Task: estimate the HSE result for gamma titanium monoaluminide (sheared by +3.6% between the [001] and [110] axes) (remark: without LO-TO splitting).
Answer: highest-frequency Γ mode without LO–TO splitting 313 1/cm

Task: estimate the HSE result for SiSn [P63mc] (remark: without LO-TO splitting).
Answer: highest-frequency Γ mode without LO–TO splitting 360 1/cm

Task: estimate the HSE result for NbVB8 [C2/m] (remark: without LO-TO splitting).
Answer: highest-frequency Γ mode without LO–TO splitting 905 1/cm

Task: estimate the rVV10 result for HfTiS4 [C2/c] (on the lattice of HfZrS4) (remark: without LO-TO splitting).
Answer: highest-frequency Γ mode without LO–TO splitting 312 1/cm

Q: What does HSE give for ScTiAl4 [F-43m] (remark: without LO-TO splitting)?
A: The highest-frequency Γ mode without LO–TO splitting is 520 1/cm.

Q: What does SOGGA give for RuPtP [F4̄3m, #216] (remark: without LO-TO splitting)?
A: The highest-frequency Γ mode without LO–TO splitting is 338 1/cm.

Q: What does GGA-PBEsol give for MgZn₂O₃ [Pmm2, #25] (remark: without LO-TO splitting)?
A: The highest-frequency Γ mode without LO–TO splitting is 595 1/cm.

Q: What does GGA-PBEsol give for HfSeTe [F4̄3m, #216] (remark: without LO-TO splitting)?
A: The highest-frequency Γ mode without LO–TO splitting is 199 1/cm.

Q: What does GGA-PBEsol give for B₃Al₃P₂Sb₄ [P3m1, #156] (remark: without LO-TO splitting)?
A: The highest-frequency Γ mode without LO–TO splitting is 793 1/cm.

Task: estimate the SevenNet-0 (machine-learned potential) result for Pd₉Al₂Cd [P3̄m1, #164] (with the lattice vectors of Pd₉CdIn₂) (remark: without LO-TO splitting).
Answer: highest-frequency Γ mode without LO–TO splitting 173 1/cm

Task: estimate the HSE result for FeAuNi [I4mm, #107] (remark: without LO-TO splitting).
Answer: highest-frequency Γ mode without LO–TO splitting 234 1/cm

Task: estimate the r²SCAN result for CaPb₃Se₄ [Cmmm, #65] (remark: without LO-TO splitting).
Answer: highest-frequency Γ mode without LO–TO splitting 176 1/cm